First-principles data

With r²SCAN+rVV10, we obtain for a C atom (in C6H6, which has no bond to the surface; bonded to H and 2 C; one of 6 alike) of reacted Mo(C6H6)2 (split into C6H6Mo (on O and Ru) and C6H6 (with no bond to the surface)) on Ru(0001), with a quarter layer of O in hcp hollows (2×2) (coverage 0.99 per nm²) (remark: other products may be lower) a bond length C-H of 1.08 Å, a bond length C-C of 1.39 Å and a height above the adsorbate-free surface's top heavy atom of 2.6 Å.

With r²SCAN+rVV10, we obtain for a C atom (bonded to 3 H and C; one of 4 alike) of intact adsorbed SiH3(NiPr2) on Mo(110) (clean surface) (surface concentration Γ = 0.89 nm⁻²) (remark: at best metastable, as a reacted form is lower) a bond length C-H of 1.09 Å, a bond length C-C of 1.52 Å and a height above the adsorbate-free surface's top heavy atom of 3.7 Å.